{"compound": "trigonal Nb2SnS6 (niobium tin sulfide)", "space_group": "P-3m1", "method": "PBEsol+SOC", "density of states within about 0.2 eV of the Fermi energy [states/eV per atom]": 0.486}
{"compound": "rhombohedral Ir2CuAl4 intermetallic", "space_group": "R-3m", "system": "strained +2.25% in shear between [1-100] and [11-20]", "method": "vdW-DF3-opt2", "density of states within about 0.2 eV of the Fermi energy [states/eV per atom]": 0.266}